{"compound": "H-terminated Si(111) (one H per top-layer Si atom)", "system": "Cl atom (bonded to Si of the surface) of reacted SOCl2 (split into ClOS (on Si) and Cl (on Si)), surface concentration Γ = 0.87 nm⁻²", "method": "r²SCAN+rVV10", "remark": "other products may be lower", "bond length Cl-Si (to the surface) [Å]": 2.10, "height above the adsorbate-free surface's top heavy atom [Å]": 2.0}
{"compound": "4H-SiC", "space_group": "P63mc", "system": "Cl on C's site next to Ga on Si's site, 4H polytype, charge -1, C1 but nearly Cs symmetry", "method": "PBEsol at r²SCAN's lattice", "bond length Cl-Si (the shortest at the defect) [Å]": 2.192}
{"compound": "clean β-Si3N4(10-10) surface", "system": "Cl atom (bonded to Si of the surface) of reacted BCl3 (split into BCl2 (on N) and Cl (on Si)), surface concentration Γ = 0.76 nm⁻²", "method": "r²SCAN+rVV10", "remark": "other products may be lower", "bond length Cl-Si (to the surface) [Å]": 2.03, "height above the adsorbate-free surface's top heavy atom [Å]": 2.4}
{"compound": "bare monoclinic-phase ZrO2 (-111) substrate", "system": "Cl atom (bonded to Si, and to Zr of the surface; one of 2 alike) of intact adsorbed SiCl4, surface concentration Γ = 0.75 nm⁻²", "method": "r²SCAN+rVV10", "remark": "at best metastable, as a reacted form is lower", "bond length Cl-Si [Å]": 2.20, "bond length Cl-Zr (to the surface) [Å]": 2.90, "height above the adsorbate-free surface's top heavy atom [Å]": 1.3}